Computed values

NbOsTe4 (space group Pmn21), r2SCAN structure, axes a < b < c by LAK (remark: without dispersion, so weakly bound layers or chains may lie too far apart) => ⟨vF⟩ 3.01 ×10⁵ m/s
trigonal BaSi2 (space group P-3m1), crystal structure from r2SCAN by r²SCAN => ⟨vF⟩ 6.73 ×10⁵ m/s